Computed values

tetragonal K2SCl4Br2 [#87]; MS1; hole mass (harmonic mean over directions): 1.542 m_e
orthorhombic NiPdBaO4 [#74], La_Ba center, 1-in-4 replacement; r2SCAN+rVV10 (remark: doubtful: the moment doesn't fit the electron count, so bands are partly filled on this k-mesh); net spin moment of the cell: 8.556 μB; largest spin moment on one atom: 1.635 μB